- Mg<sub>2</sub>Pd<sub>5</sub>Ag<sub>3</sub>Au<sub>2</sub> [No. 8]: MS-PBEl (remark: doubtful: it includes the strain energy of another functional's geometry) energy of mixing from Mg2Pd5Au5 and Mg2Pd5Ag5 in the C2/m structure -14.53 meV/atom